Simulation summary

| Formula | Symmetry | Case | Theory | Remark | Result |
|---|---|---|---|---|---|
| AlN(10-10), with one NH2 on each top Al and one H on each top N | - | Hf atom (bonded to 4 Cl, and to 2 N of the surface) of intact adsorbed HfCl4, coverage 1.08 per nm² | HSE06 ΔSCF on r2SCAN+rVV10 geometries | its lab check passed, but had no case like this; its calibration, in a metal, may not carry over; less sure for a transition metal in a compound | Hf 4f7/2 binding energy (referenced to the vacuum level of the adsorbate-free surface, calibrated to one measured line) 21.01 eV |
| vacuum-separated ZrO$_2$ (111) slab containing 5 cation layers and constructed from the monoclinic structure (space group P21/c) | - | NH$_3$ coverage of 1 per 49 Å² on each side | one-shot HSE06 on r2SCAN+rVV10 orbitals and geometries | not checked against measurements; sensitive to the arrangement of H | ionisation energy minus that of the adsorbate-free film (taken from the bulk valence band edge, mean of both sides) -1.14 eV |
| hydrogen-passivated Ge(100)-2×1 surface with one hydrogen atom on each dimer atom | - | etch step (*Ge)2(*GeH)GeH + HF(g) + H2O(g) → (*Ge)2GeHF + *GeH2 + H2O(g) (HF breaking the Ge-Ge dimer bond, with H2O as the proton's relay), periodic slab with a lateral area of 1.28 nm² | rev-vdW-DF2//r2SCAN+rVV10 | r2SCAN+rVV10 missed its lab check on barriers | intrinsic activation barrier (referenced to the adsorbed reactants) 1.33 eV; TS energy relative to isolated reactants 0.63 eV; transition-state energy relative to the adsorbed products 1.23 eV |
| fcc Ir | Fm-3m | - | r2SCAN (VASP) | not checked against measurements | combined area of the spin-up and spin-down Fermi surfaces 81.5 Å⁻²; average Fermi velocity 8.89 ×10⁵ m/s; g(E$_F$), electronic density of states per atom at the Fermi level 0.857 states/(eV atom) |
| amorphous InGaZnO4 (cooled at 3 K/ps) | - | O atom (bonded to 3 Ga; 2.80 Å from the defect) at an O vacancy holding one H (charge +1; as H on metal; the missing O was bonded to 2 Ga and 2 Zn; nearest metals Zn at 1.6 Å, Zn at 2.2 Å, Ga at 2.3 Å, Ga at 2.6 Å and Ga at 3.5 Å) | r²SCAN | such values missed their lab check; a learned potential made the glass | ¹⁷O quadrupole coupling C_Q (eQV_zz/h) 6.08 MHz; quadrupole asymmetry parameter η 0.46 |
| bare Mo(110) | - | triethylaluminium adsorbed on a full inhibitor layer of aniline (bound by aniline → C6H6N* + ½ H2; 2.6 per nm²), less one molecule per cell,, 1.54 nm² cell | transition-state theory on r2SCAN+rVV10 | not checked against measurements; with estimated vibrations | Arrhenius activation energy for molecular desorption (250 °C) 2.29 eV; log10 of the frequency factor for molecular desorption in s⁻¹ at 250 °C 19.9; lg(k$_{des}$/s⁻¹), molecular desorption, T = 150 °C -7.4; lg(k$_{des}$/s⁻¹), molecular desorption, T = 250 °C -2.2; lg(k$_{des}$/s⁻¹), molecular desorption, T = 350 °C 1.3 |
| dissociation of gaseous Ru(CO)(NH$_3$) into Ru(CO) and NH$_3$ | - | - | r2SCAN-D4//ωB97X-D3(BJ) | not checked against measurements | BDE(0 K) 1.25 eV |
| AuAl$_2$ | No. 225 | nitrogen interstitial migration, NH$_3$ and H$_2$ partial pressures of 1 bar each, dilute-solution approximation, compound formation neglected | r2SCAN+rVV10 + harmonic transition-state theory on rescaled r2SCAN geometries and vibrations | not checked against measurements | common logarithm of the permeability coefficient in atoms per metre per second at 100 °C -7.5; common logarithm of the permeability coefficient in atoms per metre per second at 400 °C 6.6; common logarithm of the permeability coefficient in atoms per metre per second at 800 °C 13.3 |
| the gas-phase dissociative electron attachment e⁻ + SnCl4(OH2) → SnCl3(OH2) + Cl⁻ | - | - | r2SCAN-D4//ωB97X-D3(BJ) | not checked against measurements | thermodynamic threshold energy at 0 K -0.19 eV |
| amorphous multicomponent oxide with In, Ga and Zn cations in a mole ratio of 4:2:3 | - | O atom (bonded to 3 In and 1 Zn; 2.97 Å from the defect) at an O vacancy holding one H (charge -1; as H on metal; the missing O was bonded to 1 In, 1 Ga and 2 Zn; nearest metals Zn at 1.6 Å, In at 2.0 Å, In at 2.2 Å, Zn at 2.3 Å and Ga at 3.0 Å) | HSE06 on r2SCAN geometries | such values missed their lab check; a learned potential made the glass; it may ionize in a larger cell; metals trap two of the electrons, and in HSE06 such forms are almost never as stable as charge +1 | ¹⁷O quadrupole coupling C_Q (eQV_zz/h) 3.00 MHz |
| the gas-phase reaction GaBr3(NCMe) → GaBr3 + MeCN | - | NCMe: acetonitrile | a collision-limit estimate on ωB97M(2)//PBE0-D3(BJ) | not checked against measurements | common logarithm of an upper bound on the high-pressure-limit rate constant in s⁻¹ at 200 °C 8.5; common logarithm of an upper bound on the high-pressure-limit rate constant in s⁻¹ at 300 °C 10.1; common logarithm of an upper bound on the high-pressure-limit rate constant in s⁻¹ at 400 °C 11.2 |
| lone Ge adatom on pristine Si(100) (asymmetric dimers, p(2×2) periodicity) | - | - | transition-state theory on rev-vdW-DF2 with r2SCAN+rVV10's prefactor | the same calculation in r2SCAN+rVV10 missed its lab check on barriers; probably depends on the cell's size | rate constant k$_{hop}$(25 °C) per path, second easiest direction 0.053 s⁻¹; rate constant k$_{hop}$(100 °C) per path, second easiest direction 39 s⁻¹; rate constant k$_{hop}$(250 °C) per path, second easiest direction 71000 s⁻¹; rate constant k$_{hop}$(400 °C) per path, second easiest direction 4.6e+06 s⁻¹ |
| amorphous In-Ga-Zn oxide (In:Ga:Zn = 3:1:2) | - | O atom (bonded to 2 In and 1 Zn; 2.81 Å from the defect) at interstitial H (charge +1; as a hydroxyl; nearest metals In at 2.4 Å, In at 2.6 Å, In at 2.8 Å, In at 2.9 Å and In at 3.4 Å) | r²SCAN | not checked against measurements; a learned potential made the glass; without the cell's charged background, about 0.2 eV higher per unit of positive charge; with the core hole its sign may differ | ΔE$_B$(O 1s, initial state) with respect to the pristine-film O average -0.31 eV; O 1s BE shift (initial state only, same atom, defective minus pristine) -0.04 eV |
| nitrogen vacancy (V_N) in the vicinity of the SiO$_2$/GaN(1$\bar{1}$00) interface | - | 3.4 Å into the GaN from interface 2, at a site bonded to 4 Ga, Fermi level at the VBM of GaN, against N2 molecules | r²SCAN | one site in one model; not checked against measurements | formation energy of the defect with charge q = +3 1.90 eV; formation energy of the defect with charge q = +2 1.92 eV; formation energy of the defect with charge q = +1 1.89 eV; formation energy of the defect with charge q = 0 4.17 eV; formation energy of the defect with charge q = -1 6.66 eV |
| amorphous Al2O3 with 7.2 OH per nm² | - | reaction O-H* + MoCl5 → O-MoCl4* + HCl at a full inhibitor layer of ethanol (bound by EtOH + OH* → C2H5O* + H2O; 5.4 per nm²), less one molecule per cell,, 1.11 nm² cell | HSE06-D3(BJ)//r2SCAN+rVV10 | not checked against measurements; one patch of a glass that a learned potential made; the slab has a lower form | energy of the separated products relative to the separated reactants -0.63 eV |
| Si substituting for Mo at the coincidence interface of tetragonal MoSi2(110) with TiN(001) | - | antisite areal density 1/1.06 nm⁻², 6:12 coincidence-site supercell, twisted by 1.7°, with 2.7% and -3.8% strain on TiN | r²SCAN | this method missed its lab check; an idealized interface, with no sites tried inside the TiN | change in work of separation per antisite atom from the Rice–Wang model, antisite on the TiN fracture surface, negative for embrittlement 0.08 eV; change in work of separation normalised per unit area, antisite on the TiN fracture surface 0.01 J m⁻² |
| a free-standing (100) film of 4 cation layers cut from non-polar orthorhombic (Pbcn) Hf0.5Zr0.5O2 | - | indexed on a 4.9 × 5.7 × 5.2 Å cell, Hf and Zr in alternate planes, bare | r2SCAN+rVV10 | not checked against measurements | average nearest-neighbour bond length in cation plane 1 counted inwards from the surface (mean of upper and lower faces) 2.018 Å; average nearest-neighbour bond length in cation plane 2 counted inwards from the surface (mean of upper and lower faces) 2.090 Å |
| [Fe(C$_2$H$_8$N$_2$)$_2$(H$_2$O)$_2$]3+ (solvent: water) | - | octahedral, doublet, ligand bound by 4 amine N; ligand, in any protonation state: ethylenediamine | B3LYP-D4/C-PCM with 12 explicit outer waters | - | mean length of the Fe–N bonds to the ligand's amine donors 1.995 Å; average Fe–OH₂ bond length 1.965 Å; count of donated hydrogen bonds to outer-sphere water 10; count of accepted hydrogen bonds from outer-sphere water 1 |
| clean TiN (100) facet | - | reaction Ru(EtCp)2 → C14H17Ru* + H* (by C-H scission, on the surface's metal atoms; Ru(EtCp)2 = bis(ethylcyclopentadienyl)ruthenium) at a full inhibitor layer of trimethoxy(propyl)silane (bound by Si(nPr)(OMe)3 → SiC5H13O2* + CH3O*; 1.7 per nm²), A = 1.78 nm², P = 10 Pa | transition-state theory on rev-vdW-DF2//r2SCAN+rVV10 | not checked against measurements; assumes that the H is carried off; from a constrained structure, not a true saddle; its electronic state is in doubt; other bonds change too; with estimated vibrations | log10 of the net rate per site in s⁻¹ at 150 °C, for this reaction in the absence of competing ones -20.5; log10 of the net rate per site in s⁻¹ at 250 °C, for this reaction in the absence of competing ones -16.9; log10 of the net rate per site in s⁻¹ at 350 °C, for this reaction in the absence of competing ones -14.3 |
| ferroelectric LiNbO$_3$ | - | cerium at the lithium position (CeLi) | r²SCAN | this charge state isn't settled | on-site magnetic moment of Ce in the +2 charge state, integrated over the PAW sphere 0.77 μB; on-site magnetic moment of Ce in the -2 charge state, integrated over the PAW sphere 0.77 μB |
| oxygen vacancy with incorporated chlorine near the interface of amorphous SiO$_2$ on amorphous InGaZnO$_4$, model 2 | - | 0.4 Å into the a-SiO$_2$ from interface 1 | HISS | one site in one model; includes a wider rearrangement of the stack; not checked against measurements | energy change on passivation, atoms exchanged with Cl$_2$ molecules, Fermi level at midgap of amorphous InGaZnO$_4$ (negative if exothermic) -2.85 eV; passivation reaction energy at the midgap Fermi level of amorphous InGaZnO$_4$, HCl consumed and 1/2 H$_2$ formed (negative if exothermic) -1.83 eV |
| OH-covered Cu$_2$O(100) (5.6 bridging OH per nm²), a model for native Cu oxide | - | reaction SiMe2(NMe2)2 → SiMe2(NMe2)* + NMe2* (with further changes of bonds; SiMe2(NMe2)2 = bis(dimethylamino)dimethylsilane), A = 1.43 nm², P = 10 Pa | transition-state theory on rev-vdW-DF2//r2SCAN+rVV10 | this method missed its lab check on sticking probabilities; other bonds change too; the saddle covers only part of the step; with estimated vibrations | log10 of the net rate per site in s⁻¹ at 150 °C, for this reaction in the absence of competing ones -12.8; log10 of the net rate per site in s⁻¹ at 250 °C, for this reaction in the absence of competing ones -11.0; log10 of the net rate per site in s⁻¹ at 350 °C, for this reaction in the absence of competing ones -9.7; log10 of the net rate per site in s⁻¹ at 450 °C, for this reaction in the absence of competing ones -8.8 |
| La-doped layered hexagonal Al$_{0.75}$Sc$_{0.25}$N (12.5% of cation sites, layers held flat) | - | cell and ions relaxed to zero stress, single Al$_{30}$Sc$_{12}$La$_6$N$_{48}$ SQS cell | r2SCAN+rVV10 | - | effective coordination number (ECN) of N 4.0; mean bond length around N 2.023 Å |
| H-atom loss on electron ionization of gaseous GeH$_2$(AsH$_3$) (products: GeH(AsH$_3$)⁺ + H + 2 e⁻) | - | - | r2SCAN-D4//ωB97X-D3(BJ) | not checked against measurements | thermodynamic threshold energy at 0 K 9.78 eV |
| As-terminated In$_{0.5}$Ga$_{0.5}$As(001) capped with Al$_2$O$_3$ | - | As atom (bonded to 2 Al at 2.50 to 2.63 Å, 1 Ga at 2.63 Å and 1 In at 2.79 Å; 1.0 Å into the In0.5Ga0.5As from the interface) in a stack | PBEsol ΔSCF on HSE06 geometries | atoms' shifts narrowly missed their lab check; one small model of the interface; the alloy is an ordered stand-in | ΔBE(As 3d) vs. the In$_{0.5}$Ga$_{0.5}$As interior mean -0.09 eV; As 3d BE shift due to initial-state effects, relative to the average BE inside the In$_{0.5}$Ga$_{0.5}$As -0.16 eV; As 3d final-state shift vs. the mean BE inside the In$_{0.5}$Ga$_{0.5}$As layer 0.07 eV |
| amorphous multicomponent oxide with In, Ga and Zn cations in a mole ratio of 5:1:6 | - | O atom (bonded to 2 In and 1 Zn; 2.91 Å from the defect) at interstitial H (charge -1; as a hydroxyl; nearest metals Zn at 2.3 Å, Zn at 2.4 Å, In at 2.7 Å, In at 2.7 Å and In at 3.1 Å) | r²SCAN | such values missed their lab check; a learned potential made the glass; metals trap two of the electrons, and in HSE06 such forms are almost never as stable as charge +1; includes a lasting rearrangement of the glass | ¹⁷O quadrupole coupling C_Q (eQV_zz/h) -5.10 MHz; quadrupole asymmetry parameter η 0.81 |
| scandium-doped wurtzite AlN (16.7% of cation sites) | - | cell and ions relaxed to zero stress, single Al$_{40}$Sc$_8$N$_{48}$ SQS cell | r2SCAN+rVV10 | - | mean basal-plane Born effective charge of Al (⊥ c) 2.58 e; average Born effective charge of Al along the c axis 2.72 e; mean basal-plane Born effective charge of Sc (⊥ c) 2.96 e; average Born effective charge of Sc along the c axis 3.23 e; mean basal-plane Born effective charge of N (⊥ c) -2.64 e; average Born effective charge of N along the c axis -2.80 e |
| bare (0001) face of ruthenium | - | reaction Ru(tmm)(CO)3 → C7H5O3Ru* + H* (by C-H scission; Ru(tmm)(CO)3 = tricarbonyl(trimethylenemethane)ruthenium) at a full inhibitor layer of pivalic acid (bound by tBuCOOH → C5H9O2* + ½ H2; 3.8 per nm²), A = 1.57 nm², P = 10 Pa | transition-state theory on rev-vdW-DF2//r2SCAN+rVV10 | not checked against measurements; assumes that the H is carried off; from a constrained structure, not a true saddle; the inhibitors move aside, over an unknown barrier; the top may be a constrained point on the way into the layer; with estimated vibrations | log10 of the net rate per site in s⁻¹ at 150 °C, for this reaction in the absence of competing ones -19.8; log10 of the net rate per site in s⁻¹ at 250 °C, for this reaction in the absence of competing ones -16.3; log10 of the net rate per site in s⁻¹ at 350 °C, for this reaction in the absence of competing ones -13.9 |
| amorphous In-Ga-Zn oxide (In:Ga:Zn = 3:1:1) | - | In atom (bonded to 5 O at 2.09 to 2.30 Å), defect-free, quenched sample 3 | HSE06 on r2SCAN geometries | such values missed their lab check, which had only other elements; a learned potential made the glass | ¹¹⁵In quadrupole coupling C_Q (eQV_zz/h) 137 MHz |
| Hf$_{0.5}$Zr$_{0.5}$O$_2$ in the monoclinic P21/c phase with cation-site fractions of 12.5% La and 6.25% Ce and a compensating O-site vacancy fraction of 3.12% | - | cell and ions relaxed to zero stress, single Hf$_{13}$Zr$_{13}$La$_4$Ce$_2$O$_{62}$ SQS cell | DFT-LDA | not checked against measurements | shortest lattice parameter of the pseudocubic cell 5.170 Å; middle pseudocubic lattice parameter 5.225 Å; longest edge of the pseudocubic cell 5.294 Å |
| boron-doped wurtzite AlN (4.17% of cation sites) | - | (0001) thin film under -1% biaxial strain, one quasirandom Al$_{46}$B$_2$N$_{48}$ supercell | GGA-PBEsol | the same calculation in r2SCAN+rVV10 missed its lab check | in-plane optical dielectric constant (perpendicular to c) 4.55; ε$_{zz}$^∞ (z ∥ c) 4.80 |
| CHF$_3$ adsorbed on hydroxylated m-HfO$_2$($\bar{1}$11), 2.3 terminal + 2.3 bridging OH nm⁻² | - | molecular adsorption, coverage 0.76 nm⁻² | rev-vdW-DF2//r2SCAN+rVV10 | not checked against measurements | E$_{ads}$ (negative for stable adsorption) -0.51 eV |